First-principles data

AlCu$_{3}$Ni$_{2}$ (No. 65) by r2SCAN -> heat of formation -0.2 eV atom⁻¹
ordered LiTlSe$_{1.5}$S$_{0.5}$ (No. 5) by r2SCAN+rVV10 -> energy offset between the first and second valence bands 0.03 eV